- MgZnSi2N4 (space group Pc): DFT-PBE MgSiN2–ZnSiN2 mixing energy (Pna21 endmembers as reference) -4.191 meV/atom